Within RPBE//r2SCAN+rVV10, a neutral Ge atom on Si's site in chlorine-terminated Si(001)-2×1 surface (in-plane supercell area 2.36 nm²) (remark: r2SCAN+rVV10 missed its lab check) is found to have a layer-9-to-layer-6 segregation energy, negative values favour segregation of 0.00 eV.

Within HSE06-D3(BJ)//r2SCAN+rVV10, the etch step PF3(g) → F (on 1 Si) + PF2 (on 1 Si) (PF3 breaking its P-F bond) on clean Si(100)-p(2×2) surface with buckled dimers (A_cell = 1.18 nm²) (remark: not checked against measurements) is found to have an adsorption energy E_ads before reaction (negative = exothermic) of -0.99 eV and a reaction energy E_rxn of product formation at the best site located, referenced to infinitely separated reactants of -1.91 eV.

the surface step CH3(ads) → CH2(ads) + H(ads) on CsCl-structured RuSi(110) with mixed Ru/Si termination was studied in optB88-vdW//rev-vdW-DF2 (remark: the same calculation in rev-vdW-DF2 missed its lab check), where its energy barrier for the surface reaction from the adsorbed initial state equals 0.82 eV.

A Ga atom (bonded to 4 O; 3.71 Å from the defect) at interstitial H (charge -1; as a hydroxyl; nearest metals Ga at 2.4 Å, In at 2.5 Å, Ga at 2.8 Å, Ga at 2.9 Å and In at 3.0 Å) in amorphous multicomponent oxide with In, Ga and Zn cations in a mole ratio of 1:2:1 was studied in HSE06 on r2SCAN geometries (remark: such values missed their lab check; a learned potential made the glass; it may ionize in a larger cell; metals trap two of the electrons, and in HSE06 such forms are almost never as stable as charge +1; includes a lasting rearrangement of the glass), where its ⁷¹Ga quadrupolar coupling constant C_Q equals 19.1 MHz.

Within LC-ωPBE-D3(BJ)/SMD//B3LYP-D4, the scission of the Si-N bond of Si(NH2)3-N(SiH3)2 (a Si3N4 model cluster) by H2F3⁻ in aqueous solution (3 extra explicit H2O, [etchant] = 1 M, associative pathway) (remark: this method missed its lab check) is found to have a reactant-complex free energy at 25 °C, referenced to the free reactants of -5.7 kJ mol⁻¹, a free energy of the Si–F bond-forming transition state TS1 relative to the isolated reactants at 25 °C of 23.0 kJ mol⁻¹, a ΔG of the first intermediate (adduct) vs. separated reactants at 25 °C of -28.7 kJ mol⁻¹, a G(INT2, adduct) − G(separated reactants) at 25 °C of 6.4 kJ mol⁻¹, a G(TS3, Si-N breaking) − ΣG(isolated reactants) at 25 °C of 13.8 kJ mol⁻¹ and a Gibbs free energy of the product complex relative to the separated reactants at 25 °C of -72.0 kJ mol⁻¹.

breakdown of Ru(PF3)5* into Ru(PF3)4* and PF3* on an Ru(0001) surface carrying a preadsorbed I layer of 2.5 atoms per nm² (slab cell with a surface area of 1.59 nm²) was studied in optB88-vdW//rev-vdW-DF2 (remark: the same calculation in rev-vdW-DF2 missed its lab check on clean surfaces' barriers; the layer has a lower arrangement that the search missed; the search may have missed a lower arrangement of the layer; the saddle is mainly another motion than the bond's breaking; a reactant or product has no intact minimum; the clean surface's value is doubtful; further bonds break past the saddle), where its transition-state destabilisation relative to the clean surface, both energies referenced to the gas (positive = less stable) equals -0.13 eV.

Within DFT (PBEsol), rutile-phase TiO2 ((001) film clamped to the lattice of SnO2, space group I-4, the ideal rutile cell's axes a ≤ b, single domain at 0 K and fixed strain) (remark: the same calculation in r2SCAN+rVV10 missed its lab check; undoped rutile TiO2 comes out much too soft) is found to have a secant permittivity along the film normal between ±1 MV/cm of 160, a field-induced polarization perpendicular to the film at 1 MV/cm of 14.05 μC cm⁻² and an energy density ∫E dP on charging to 1 MV/cm along the surface normal of 7.07 J/cm³.

the gas-phase dissociative ionization e⁻ + GeH(GeH3) → GeH + GeH3⁺ + 2 e⁻ was studied in B2GP-PLYP-D3(BJ)//ωB97X-D3(BJ) (remark: not checked against measurements), where its thermochemical reaction threshold ΔE(0 K) equals 10.27 eV.